## rhombohedral LaGaO3, uniaxial [1-100] strain of +1.2%
B1WC results
calculated band gap: 5.13 eV
expt.: unstrained LaGaO3 (orthorhombic perovskite, Pnma): band gap 4.4 eV